First-principles data

Q: What does optB88-vdW give for triclinic ZnCdAl2Cl8 (P1) (remark: doubtful: it includes the strain energy of another functional's geometry)?
A: The ΔE_mix vs. P-1 CdAlCl4 and P-1 ZnAlCl4 is -2.168 meV atom⁻¹.